Calculated properties

GaAlS3 (space group P-1), Br substituting for S (next to 3 Al and 1 Ga), 1 in 18
functional: GGA-PBE
remark: doubtful: the cells may differ in a second way, such as a distortion that only some of them made, so their differences needn't come from the stated change
a: 3.635 Å
length of lattice vector b: 7.144 Å
unit cell dimension c: 8.014 Å
relative variation of the volume per atom: 1.805 %